Simulation summary

Q: What does transition-state theory on ωB97M-V//r2SCAN+rVV10 give for MoO2Cl2 adsorbed on a full inhibitor layer of hexanethiol (bound by HexSH + OH* → C6H13S* + H2O; 4.5 per nm²) on amorphous Al2O3 with 7.2 OH per nm² (1.11 nm² cell, gas at 10 Pa) (remark: not checked against measurements; one patch of a glass that a learned potential made; the slab has a lower form; with estimated vibrations)?
A: The log10 of the equilibrium site occupancy (fraction of sites) by the intact molecule at 400 °C, neglecting reactions is -10.2.